Crystal, Space group, System, Functional, Result, experimental value
monoclinic Cd3Hg2S2Te3, Cm, -1.5% isotropic strain within the (001) plane, DFT-LDA, length of lattice vector a 22.36 angstrom; b-axis length 4.291 angstrom; c-axis length 6.248 angstrom; mass per unit volume 6.819 g/cm³; mean nearest-neighbor separation 2.605 angstrom; minimum first-shell coordination distance d_min of Hg 2.535 angstrom, -
orthorhombic La2Ti2O7 (lanthanum dititanate), Cmc2_1, -2.25% isotropic strain within the (001) plane, DFT (PBE), length of lattice vector a 3.815 angstrom; b-axis length 25.25 angstrom; c-axis length 5.874 angstrom; mass per unit volume 5.699 g/cm³; mean nearest-neighbor separation 1.965 angstrom; minimum first-shell coordination distance d_min of La 2.376 angstrom, "unstrained La2Ti2O7 (monoclinic layered perovskite, P21): density = 5.78 g/cm³ (theoretical density from unit cell)"
tetragonal ordered Sc0.5Al0.5N, P4/mmm, -, DFT (PBEsol), length of lattice vector a 3.037 angstrom; c-axis length 4.315 angstrom; mass per unit volume 4.171 g/cm³; mean nearest-neighbor separation 2.147 angstrom, -
GaAlAsSb, R3m, -, DFT-LDA, length of lattice vector a 4.149 angstrom; c-axis length 20.33 angstrom; mass per unit volume 4.823 g/cm³; mean nearest-neighbor separation 2.494 angstrom, -